{"compound": "N vacancy near the interface of Si3N4 on polar GaN surfaces", "system": "Ga-face (0001) GaN/a-Si3N4 interface 1, site 5.5 Å into the Si3N4, bonded to 3 Si", "method": "HSE06 hybrid DFT", "remark": "one site in one model; the defect moves or rebonds away from this site", "total spin magnetic moment (q = -1) [Bohr magnetons]": 0.00, "R_min(Si-Si) across the vacancy (charge -1) [Å]": 4.13}